First-principles data

Within r2SCAN+rVV10, the band of the bend of OH bonded to Si (mixed with the Si-O stretch of OH bonded to Si; motion of the slab's own bonds; one mode per cell) at the reacting site before the step O-H* + BCl3 → O-BCl2* + HCl on α-cristobalite SiO2(101) with 4.9 single silanols per nm² (1.6 nm² cell) is found to have a share of the named motion in the band of 61 %.
gaseous Br2 (name: bromine) was studied in G0W0@ωB97X-D3(BJ)//ωB97X-D3(BJ) (remark: not checked against measurements), where its binding energy of occupied level 4 (counted from the highest, with levels of like energy grouped) equals 23.4 eV and its binding energy of occupied level 5 (counted from the highest, with levels of like energy grouped) equals 26.7 eV.
the vapor-phase conversion of MoOF4 and SiH2I2 into MoOF3I and SiH2FI by exchange of ligands was studied in ωB97X-D3(BJ), where its transition-state entropy at 298 K and 1 bar (relative to the separated reactants, singlet path) equals -176.0 J/(mol K) and its zero-point contribution to the transition-state enthalpy (relative to the separated reactants, singlet path) equals 2.0 kJ/mol.
The recoil ejection of Br from the surface of β-Si3N4(0001) with 6.0 NH2 and 6.0 NH per nm², then modified (NH2 replaced by Br: 0.7 per nm²) (PKA: Br with 1 Br–Si bond to the surface, depth from topmost atom: 0.28 Å, direction: outward normal, cell: 1.50 nm², temperature: 0 K) was studied in r2SCAN molecular dynamics (remark: not checked against measurements), where its outward kinetic energy left to the Br once it has escaped (estimated after a recoil of 6.397 eV) equals 0.62 eV.
Within r²SCAN, an O atom (bonded to 1 In and 2 Ga; 2.63 Å from the defect) at interstitial H (charge -1; as a hydroxyl; nearest metals Ga at 2.6 Å, Ga at 2.6 Å, In at 2.6 Å, Ga at 2.6 Å and In at 2.7 Å) in amorphous 3:2:1 indium-gallium-zinc oxide (remark: such values missed their lab check; a learned potential made the glass; it may ionize in a larger cell; metals trap two of the electrons, and in HSE06 such forms are almost never as stable as charge +1) is found to have a quadrupole coupling C_Q of ¹⁷O of 5.34 MHz and a field-gradient asymmetry η of 0.69.
A Zn atom (neighbours O at 1.91, 1.92, 2.11 and 2.13 Å; nearest metal Ga at 2.88 Å; 3.93 Å from the defect) at an O vacancy (charge +2; the missing O was bonded to 1 In, 1 Ga and 2 Zn; nearest metals Zn at 2.2 Å, Ga at 2.3 Å, Zn at 2.4 Å, In at 2.6 Å and Zn at 3.4 Å) in amorphous 2:1:3 indium-gallium-zinc oxide was studied in HSE06 on r2SCAN geometries (remark: such values missed their lab check; a learned potential made the glass), where its quadrupole coupling C_Q of ⁶⁷Zn equals 32.1 MHz and its field-gradient asymmetry η equals 0.59.
Within LAK on r2SCAN geometries, an O atom (bonded to 2 In, 1 Ga and 1 Zn; 2.58 Å from the defect) at interstitial H (charge -1; as H on metal; nearest metals Zn at 1.6 Å, In at 1.9 Å, In at 2.3 Å, Zn at 3.0 Å and Zn at 3.5 Å) in amorphous 3:1:1 indium-gallium-zinc oxide (remark: such values missed their lab check; a learned potential made the glass; usually not the lowest form at this charge) is found to have a quadrupole coupling C_Q of ¹⁷O of -2.04 MHz.
Within PBEsol on HSE06 geometries, interstitial N in InGaZnO4 in P2/m (Ga and Zn ordered in rows, charge 0, spin 1/2, about Cs symmetry, nucleus: Ga with 1 N at 1.91 Å and 4 O at 1.93 to 1.94 Å, 1.91 Å from the atom with the most spin) (remark: the isotropic part lacks core polarization) is found to have an isotropic ⁶⁹Ga hyperfine coupling a of -111 MHz and an axial ⁶⁹Ga hyperfine coupling b (A∥ = a + 2b) of 2.39 MHz.